Calculated properties

At the HISS level, the (110) surface of KNa2Sb in Fm-3m (8.2 Å film) shows an electron affinity of 2.7 eV. As measured, KNa2Sb (Fm-3m) has an electron affinity of 1 eV.
According to r²SCAN+rVV10, the (100) facet of As2 Ba1 Fe1 Rh1 in I-4m2, #119 (4.0 Å film) has a work function φ of 4.4 eV.
At the DFT-r2SCAN level, a neutral nickel vacancy defect (site 3 of 4) in Ni9 Ti1 Zn2 in P4/mmm, #123 (48-atom cell) shows a mean outward displacement of first-shell atoms from the defect site of -0.019 Å and a max. displacement of host atoms of 0.054 Å.
According to DFT-HSE06, the (110) surface of AgSbTe2 in Fd-3m (9.0 Å film) (remark: doubtful: it includes the strain energy of another functional's geometry) has a surface energy per unit area of 0.2 J/m2.
At the N12 level, Pb substituting for Al (site 3 of 5) in Ga2Al5Sb7 in R3m (6.67% Pb) (remark: doubtful) shows a total magnetic moment per cell of 0.320 μ_B and a maximum local spin moment of 0.030 μ_B.
According to DFT-HSE06, the (110) surface of WAg in Cmme (10.3 Å film) has a density of electronic states g(E) within roughly 0.2 eV on either side of the Fermi level of 0.423 states/eV per atom.
According to DFT (LDA), the (100) surface of Sn2Si5 in C2/m (16.4 Å film, hydrogen-capped) has an electron affinity of 4.2 eV.
At the r²SCAN-L level, CaPt2Au4 in I4/mmm shows a volume of 19 Å^3/atom.